Simulation summary

| Formula | Symmetry | Method | Result |
|---|---|---|---|
| Y3Au4Ga2 | No. 12 | r2SCAN | yttrium 4d occupation number per atom 2.1; Y 4d-band center vs. EF (occupied states) -2.72 eV; gold 5d occupation number per atom 9.5; Au 5d-band center vs. EF (occupied states) -5.06 eV; gallium 4s occupation number per atom 1.3; Ga 4s-band center vs. EF (occupied states) -6.72 eV |
| LaIrZn3 | Cmcm | r2SCAN | zinc 3d occupation number per atom 10; Zn 3d-band center vs. EF (occupied states) -7.43 eV |
| Ti2NiP2 | No. 194 | r2SCAN | titanium 3d occupation number per atom 3.0; Ti 3d-band center vs. EF (occupied states) -2.67 eV; nickel 3d occupation number per atom 8.8; Ni 3d-band center vs. EF (occupied states) -2.88 eV; phosphorus 3p occupation number per atom 3.9; P 3p-band center vs. EF (occupied states) -4.70 eV |
| KInF3 | No. 12 | r2SCAN | potassium 3p occupation number per atom 6.0; centre of gravity of the occupied K 3p states with respect to the top of the valence band -12.12 eV; indium 5s occupation number per atom 0.8; centre of gravity of the occupied In 5s states with respect to the top of the valence band -3.95 eV; indium 5p occupation number per atom 0.8; centre of gravity of the occupied In 5p states with respect to the top of the valence band -3.29 eV |
| RbKTl2I4 | No. 10 | r2SCAN+rVV10 | thallium 6p occupation number per atom 0.9; iodine 5p occupation number per atom 5.5; centre of gravity of the occupied I 5p states with respect to the top of the valence band -1.13 eV |
| Pd5PbSi | No. 123 | r2SCAN | palladium 4d occupation number per atom 9.3; Pd 4d-band center vs. EF (occupied states) -3.10 eV; lead 6s occupation number per atom 1.6; Pb 6s-band center vs. EF (occupied states) -8.96 eV; lead 6p occupation number per atom 2.4; Pb 6p-band center vs. EF (occupied states) -3.97 eV |
| SrPdIn4 | No. 63 | r2SCAN | palladium 4d occupation number per atom 9.3; Pd 4d-band center vs. EF (occupied states) -3.32 eV; indium 5s occupation number per atom 1.2; In 5s-band center vs. EF (occupied states) -5.33 eV; indium 5p occupation number per atom 2.1; In 5p-band center vs. EF (occupied states) -2.76 eV |
| CaYSi4 | No. 71 | r2SCAN | yttrium 4d occupation number per atom 2.3; Y 4d-band center vs. EF (occupied states) -2.72 eV; silicon 3p occupation number per atom 3.1; Si 3p-band center vs. EF (occupied states) -4.17 eV |